When dichlorobis(cyclopentadienyl)hafnium adsorbed on a full inhibitor layer of (dimethylamino)trimethylsilane (bound by SiMe3(NMe2) + H* → SiC3H9* + C2H7N; 2.8 per nm²) on amorphous SiO2 with 4.1 OH per 100 Å² of surface (1.45 nm² cell) is calculated with transition-state theory on HSE06-D3(BJ)//r2SCAN+rVV10 (remark: not checked against measurements; one patch of a glass that a learned potential made; the slab has a lower form; with estimated vibrations), the Arrhenius activation energy of molecular desorption at 250 °C is 0.62 eV, the common logarithm of k_des in s⁻¹ for the molecularly adsorbed species leaving intact at 150 °C is 10.3, the common logarithm of k_des in s⁻¹ for the molecularly adsorbed species leaving intact at 250 °C is 11.7 and the common logarithm of k_des in s⁻¹ for the molecularly adsorbed species leaving intact at 350 °C is 12.7.